| compound | space group | system | theory | remark | result |
|---|---|---|---|---|---|
| a-GaZnO (Ga:Zn = 5:1) | - | O atom (bonded to 2 Ga and 1 Zn; 3.29 Å from the defect) at interstitial H (charge -1; as a hydroxyl; nearest metals Ga at 2.5 Å, Ga at 2.8 Å, Ga at 2.8 Å, Ga at 2.8 Å and Zn at 3.2 Å) | r²SCAN | not checked against measurements; a learned potential made the glass; metals trap two of the electrons; without the cell's charged background, about 0.2 eV higher per unit of positive charge; with the core hole its sign may differ | initial-state O 1s core-level binding energy shift relative to the O average in the defect-free film -0.14 eV; initial-state contribution to the O 1s binding energy shift, referenced to the same atom with no defect present -0.24 eV |
| diffusion of the pair of substitutional Cl and a vacancy on Al sites along the (112)[1-10] symmetric tilt grain boundary in θ-CuAl2 | - | - | r²SCAN | not checked against measurements; a path might leave an antisite behind; a lower path may exist | migration barrier Em, [1-10] direction 1.64 eV; migration barrier Em, [11-1] direction 1.46 eV; lowest-direction migration energy relative to bulk 0.24 eV; migration barrier in the easiest direction minus the bulk's, plus the segregation energy -0.75 eV |
| HfO2 in the antipolar Pbca structure with a cation-site Sn doping level of 6.25% | - | clamped to the polar phase's (111) plane at -2% biaxial strain, in its own lowest orientation, one quasi-random Hf30Sn2O64 cell | LDA | not checked against measurements | relative energy (polar Pca2_1 film = 0) -26.2 meV per formula unit |
| α-Al2O3 | R-3c | interstitial Pt, charge -1, spin 1/2, about C1 symmetry, nucleus: Al with 5 O at 1.79 to 2.07 Å, 2.31 Å from the atom with the most spin | DD-PBE0 on HSE06 geometries | this charge is never the stable one; the isotropic part lacks core polarization | ²⁷Al isotropic hyperfine coupling constant 118 MHz; ²⁷Al anisotropic hyperfine constant b (A∥ = a + 2b) 6.37 MHz |
| amorphous In-Ga-Zn oxide (In:Ga:Zn = 1:2:1) | - | O atom (bonded to 1 In, 1 Ga and 1 Zn; 2.90 Å from the defect) at interstitial H (charge -1; as H on metal; nearest metals Ga at 1.6 Å, Zn at 2.6 Å, Ga at 2.8 Å, Zn at 2.9 Å and In at 3.0 Å) | r²SCAN | not checked against measurements; a learned potential made the glass; usually not the lowest form at this charge; includes a lasting rearrangement of the glass; without the cell's charged background, about 0.2 eV higher per unit of positive charge; with the core hole its sign may differ | initial-state O 1s core-level binding energy shift relative to the O average in the defect-free film -0.01 eV; initial-state contribution to the O 1s binding energy shift, referenced to the same atom with no defect present -0.12 eV |
| beta-Ga2O3 | - | vacancy–Zr complex (V_O–Zr_Ga), on the Ga site with 6 O neighbours at a mean 2.00 Å and the O site with 3 Ga neighbours at a mean 1.87 Å, net spin 0 μB at charge +1 and 1 μB at charge 0 | HISS | the pair isn't bound at some charges; this method missed its lab check | ε(+/0) − Ev 4.81 eV; Ec − ε(+/0) 0.58 eV |
| CuCl2 (bulk) | C2/m | etch reaction CuCl2(s) + 2 HNMe2(g) → Cu(NMe2)2(g) + 2 HCl(g) | r2SCAN+rVV10 | - | ΔE_overall per atom removed 3.05 eV |
| shorted capacitor of wurtzite Al0.67Sc0.33N (0001) on Mo(110) and under Ru(0001) | - | 8 cation planes thick, ordered alloy with zigzag chains of the rarer cation, bcc Mo and hcp Ru strained to fit the film, abrupt single-domain model | PBEsol on r2SCAN+rVV10 geometries | not checked against measurements; such voltages were far off in lab checks, mostly with the wrong sign | (φn^top − φn^bottom)/e at zero displacement field 0.33 V |
| trigonal YOF | - | Be dopant on an Y site | r2SCAN with HSE06 band edges | such peaks were too low in GaN; this method missed its lab check on levels | emission maximum assuming radiative electron capture by a center of charge 0 3.72 eV |
| OH-terminated α-cristobalite SiO2(101) with 4.9 OH nm⁻² as single silanols | - | reaction O-H* + BCl3 + H2O → O-BCl2* + HCl + H2O (first ligand exchange), 1.63 nm² cell | HSE06-D3(BJ)//r2SCAN+rVV10 | r2SCAN+rVV10 missed its lab check on barriers | activation barrier from an intermediate 0.56 eV; transition-state energy relative to the separated reactants -1.42 eV; Eb,rev from an intermediate state 0.48 eV; maximum rise in energy from any state to a later one on the full reaction and desorption profile 1.30 eV |
| a single Bi adatom on monolayer 1T-PtSe2 | - | - | PBEsol | the same calculation in r2SCAN+rVV10 missed its lab check on barriers; a closer site of lower spin may have been missed; assumes that the spin changes freely along the path | minimum activation energy for surface diffusion by hopping 0.140 eV |
| K-for-Ta substitution in amorphous Ta39Al14N47 | - | mean over sites | PBEsol on r2SCAN geometries | not checked against measurements; a learned potential made the glass | substitutional defect formation energy (bulk K and bulk Ta reservoirs) 3.34 eV |